DFT results

Within scalar-relativistic r2SCAN, the Be + Ti system (two neutral atoms in free space) (for the lowest-energy unrestricted determinant found) is found to have a net unpaired electron count at an internuclear distance of 0.7 Å of 0.00, a net unpaired electron count at an internuclear distance of 0.8 Å of 0.00, a net unpaired electron count at an internuclear distance of 0.9 Å of 0.00, a net unpaired electron count at an internuclear distance of 1 Å of 0.00, a net unpaired electron count at an internuclear distance of 1.1 Å of 0.00 and a net unpaired electron count at an internuclear distance of 1.2 Å of 0.00.